Computed values

## monoclinic Cd$_{4}$TiCaSb$_{4}$ (No. 10), +2.4% [010] uniaxial strain, lateral dimensions fixed
PET-OMat-S (machine-learned potential) results
ΔE vs. the undeformed cell: 3.106 meV per atom
axial stress under uniaxial loading (tensile positive): 1.424 GPa

## trigonal Zn$_{2}$PCl (No. 156), under biaxial strain of +3% in the (0001) plane
PBE+D3 results
ΔE vs. the undeformed cell: 15.26 meV per atom
average in-plane stress (tensile positive): 3.568 GPa

## tetragonal WGe$_{2}$ (No. 139), shear strain of +1.5% between the [100] and [001] directions
PET-MAD-S 1.6 (machine-learned potential) results
ΔE vs. the undeformed cell: 1.458 meV per atom
σ$_{shear}$: 2.065 GPa

## tetragonal SrK$_{4}$Se$_{2}$F$_{2}$ (No. 123), -1.2% strain applied along the [001] axis
PBE+D3(BJ) results
ΔE vs. the undeformed cell: 0.194 meV per atom
axial stress under uniaxial loading (tensile positive): -0.048 GPa

## orthorhombic TaBiPb$_{2}$O$_{6}$ (No. 38), under biaxial strain of +3% in the (100) plane
PET-OMat-S (machine-learned potential) results
ΔE vs. the undeformed cell: 5.157 meV per atom
average in-plane stress (tensile positive): 1.428 GPa

## high-temperature tetragonal CuLa$_{2}$O$_{4}$, under biaxial strain of +1% in the (001) plane
SevenNet-0 (machine-learned potential) results
ΔE vs. the undeformed cell: 1.991 meV per atom
average in-plane stress (tensile positive): 2.244 GPa

## trigonal MoZrN$_{2}$ (No. 164), under biaxial strain of +0.5% in the (0001) plane
SevenNet-0 (machine-learned potential) results
ΔE vs. the undeformed cell: 0.760 meV per atom
average in-plane stress (tensile positive): 2.195 GPa

## AuLaCaSi3 (Amm2, No. 38), biaxial ε∥ = -0.75%, (001) plane
CHGNet 0.3.0 (machine-learned potential) results
ΔE vs. the undeformed cell: 0.347 meV per atom
average in-plane stress (tensile positive): -0.356 GPa

## tetragonal ordered Sc$_{0.6}$Ga$_{0.4}$N (No. 139), +2.4% (001) biaxial strain, out-of-plane dimension fixed
PET-OMat-S+D3(BJ) (machine-learned potential) results
ΔE vs. the undeformed cell: 16.82 meV per atom
average in-plane stress (tensile positive): 9.727 GPa

## rhombohedral PbSiAs$_{2}$ (No. 160), under biaxial strain of -0.75% in the (0001) plane
PBE+D3(BJ) results
ΔE vs. the undeformed cell: 0.338 meV per atom
average in-plane stress (tensile positive): -0.025 GPa

## tetragonal In$_{3}$AsSb$_{2}$ (No. 119), +2.25% (001) biaxial strain, out-of-plane dimension fixed
GGA-PBEsol results
ΔE vs. the undeformed cell: 9.819 meV per atom
average in-plane stress (tensile positive): 2.060 GPa

## orthorhombic ordered Ga$_{0.75}$Al$_{0.25}$As (No. 38), -1.5% strain applied along the [001] axis
PET-OMat-S+D3(BJ) (machine-learned potential) results
ΔE vs. the undeformed cell: 1.091 meV per atom
axial stress under uniaxial loading (tensile positive): -1.007 GPa

## WRe7 (Pmmm), +3% uniaxial strain along [100]
SevenNet-0 (machine-learned potential) results
ΔE vs. the undeformed cell: 3.794 meV per atom
axial stress under uniaxial loading (tensile positive): 2.577 GPa

## monoclinic GeCSi$_{6}$ (No. 6), -4.5% (001) biaxial strain, out-of-plane dimension fixed
SevenNet-l3i5 (machine-learned potential) results
ΔE vs. the undeformed cell: 46.18 meV per atom
average in-plane stress (tensile positive): -9.811 GPa

## orthorhombic ordered Mg$_{0.75}$Zn$_{0.25}$O (No. 47), shear strain of +1.12% between the [001] and [100] directions
rigid-ion Morse (force field) results
ΔE vs. the undeformed cell: 0.352 meV per atom
σ$_{shear}$: 1.072 GPa

## ZrTiS2Se2 (P3m1), -3% biaxial strain in the (0001) plane
PBE+D3(BJ)-ATM results
ΔE vs. the undeformed cell: 16.14 meV per atom
average in-plane stress (tensile positive): -4.420 GPa

## wurtzite CdTe, +2% (11$\bar{2}$0) biaxial strain, out-of-plane dimension fixed
SevenNet-l3i5+D3(BJ) (machine-learned potential) results
ΔE vs. the undeformed cell: 7.602 meV per atom
average in-plane stress (tensile positive): 1.673 GPa

## hexagonal ordered ScGa$_{0.5}$Al$_{0.5}$O$_{3}$ (No. 187), under biaxial strain of -2.4% in the (11$\bar{2}$0) plane
GGA-PBEsol results
remark: doubtful
ΔE vs. the undeformed cell: 12.20 meV per atom

## AlN, +0.5% strain applied along the [1$\bar{1}$00] axis
MEAM (force field) results
ΔE vs. the undeformed cell: 0.153 meV per atom
axial stress under uniaxial loading (tensile positive): 0.941 GPa

## HfZrSe4 (Pc), +1% biaxial strain in the (010) plane
PET-OMat-S (machine-learned potential) results
ΔE vs. the undeformed cell: 1.945 meV per atom
average in-plane stress (tensile positive): 1.336 GPa

## cubic CsO$_{4}$Cl (No. 216), -1% strain applied along the [110] axis
LDA results
ΔE vs. the undeformed cell: 0.126 meV per atom
axial stress under uniaxial loading (tensile positive): -0.210 GPa

## trigonal PtSnS$_{2}$Se$_{2}$ (No. 156), -1.2% strain applied along the [1$\bar{1}$00] axis
MACE-MPA-0+D3(BJ) (machine-learned potential) results
ΔE vs. the undeformed cell: 1.096 meV per atom
axial stress under uniaxial loading (tensile positive): -1.316 GPa

## β-Ge3N4 (P63/m), -1.5% biaxial strain in the (0001) plane
PET-OMAD-S (machine-learned potential) results
ΔE vs. the undeformed cell: 7.050 meV per atom
average in-plane stress (tensile positive): -6.152 GPa

## monoclinic Si$_{4}$CGe$_{3}$ (No. 6), +1.2% strain applied along the [001] axis
GFN1-xTB (tight binding) results
ΔE vs. the undeformed cell: 1.382 meV per atom
axial stress under uniaxial loading (tensile positive): 1.830 GPa